(001)-oriented monoclinic RuSbAs surface (space group P2₁/c), t_film = 11.4 Å by LDA (remark: doubtful: it includes the strain energy of another functional's geometry) → surface energy γ 2.07 J/m2